amorphous carbon-doped silicon oxide (SiCOH) with a methyl/Si molar ratio of two thirds (represented by Si27C18O45H54), reaction Si-O + H2S → Si-SH + H-O of one molecule with one Si-O bond, one 1.64 Å bond chosen for a low-energy final state, first coordination shell 3 O + 1 C around the attacked Si and 2 Si around the leaving O, whose bond angle is 134° | transition-state theory on r2SCAN+rVV10 (remark: not checked against measurements; the glass is a bond-switching model; may be several orders of magnitude too high; rough, as the saddle's unstable mode wasn't resolved; no tunnelling or back reaction) | log10 of the rate constant in s⁻¹ from the pre-reaction complex at 25 °C -22.7
MgSiO3 with an amorphous structure, reaction Mg-O + H2O → Mg-OH + H-O of one molecule with one Mg-O bond, at one 1.97 Å bond picked for a low transition state and for a low product, with the attacked Mg bonded to 4 O, and the leaving O to 1 Si and 2 Mg at angles of 91° and 141° to the bond | transition-state theory on r2SCAN+rVV10 (remark: not checked against measurements; a learned potential made the glass; other bonds change too; may be several orders of magnitude too high; the search is unsure in glasses with a metal; rough, as the saddle's unstable mode wasn't resolved; the attacked bond doesn't fully break; a higher saddle may lie on the way; no tunnelling or back reaction) | log10 of the rate constant in s⁻¹ from the pre-reaction complex at 25 °C -1.1 | base-10 logarithm of the per-bond reaction rate in s⁻¹ under equilibrium with the gas phase (p = 1 bar, T = 25 °C) -1.1
H-free amorphous silicon oxycarbide with 9 at.% C (Si42C10O64 model), reaction Si-O + H2 → Si-H + H-O of one molecule with one Si-O bond, single typical site: bond length 1.63 Å, Si under attack with 4 O neighbors, departing O with 2 Si neighbors and a bond angle of 134° | transition-state theory on r2SCAN+rVV10 (remark: not checked against measurements; the glass is a bond-switching model; may be several orders of magnitude too high; no tunnelling or back reaction) | log10 of the rate constant in s⁻¹ from the pre-reaction complex at 25 °C -30.3 | base-10 logarithm of the per-bond reaction rate in s⁻¹ under equilibrium with the gas phase (p = 1 bar, T = 25 °C) -38.5
gas-phase reaction Pt(CH3)3Cp → Pt(CH3)Cp + C2H6 | transition-state theory on ωB97M(2)//PBE0-D3(BJ) with Lindemann falloff (remark: the same calculation in ωB97M-V missed its lab check on main-group rates) | common logarithm of the gas-phase rate coefficient in s⁻¹ at 300 °C, N2 pressure 100 Pa -5.7
inward diffusion of B at the stepped Mo(321) surface, 1.8 B atoms/nm², from its most stable site on the surface to that up to 2.15 Å deep | RPBE + harmonic transition-state theory on rescaled rev-vdW-DF2 geometries and vibrations (remark: not checked against measurements) | log10 k (k in s⁻¹) at 200 °C -8.7 | log10 k (k in s⁻¹) at 300 °C -5.0 | log10 k (k in s⁻¹) at 400 °C -2.3
outward hopping of H atoms at the NiAl(110) surface with Al/Ni termination, H areal density 1.4 × 10¹⁴ cm⁻², depth 2.15–4.3 Å → 0–2.15 Å, lowest-energy subsurface site in each range, w/o tunneling | RPBE + harmonic transition-state theory on rescaled rev-vdW-DF2 geometries and vibrations (remark: not checked against measurements) | log10 k (k in s⁻¹) at 200 °C 8.6 | log10 k (k in s⁻¹) at 300 °C 9.4 | log10 k (k in s⁻¹) at 400 °C 9.9
gas-phase reaction SiH2Br2 → SiHBr + HBr | transition-state theory on ωB97M(2)//ωB97M-V with Lindemann falloff (remark: the same calculation in ωB97M-V missed its lab check on main-group rates) | common logarithm of the gas-phase rate coefficient in s⁻¹ at 300 °C, N2 pressure 100 Pa -11.8
SrTiO3 with an amorphous structure, reaction Ti-O + H2O → Ti-OH + H-O of one molecule with one Ti-O bond, at a single typical bond 1.78 Å long, where the attacked titanium has 4 Ti–O bonds and the leaving oxygen has 1 O–Ti and 3 O–Sr bonds, the reacting one at 99°, 108° and 133° to the others | transition-state theory on r2SCAN+rVV10 (remark: not checked against measurements; a learned potential made the glass; other bonds change too; the search is unsure in glasses with a metal; includes the molecule's move from another atom, where it may react more easily; the attacked bond doesn't fully break; no tunnelling or back reaction) | log10 of the rate constant in s⁻¹ from the pre-reaction complex at 400 °C 4.3 | log10 of the rate constant in s⁻¹ from the pre-reaction complex at 900 °C 8.0